Calculated properties

RPBE predicts that an Al vacancy defect (v(Al)) in Al3Ta (I4/mmm, #139) (D0₂₂ phase) (remark: the same calculation in r2SCAN missed its lab check on diffusion in compounds) has a migration barrier in the basal plane of 1.03 eV, an activation energy for diffusion in the basal plane (formation + migration), stoichiometric crystal at 300 °C of 2.37 eV, a migration energy in the basal plane, referenced to the lowest-energy metastable state on the migration path of 0.56 eV, a migration energy E_m (∥ c) of 1.21 eV and a c-axis diffusion activation energy Q, E_f + E_m, stoichiometric composition at 300 °C of 2.56 eV.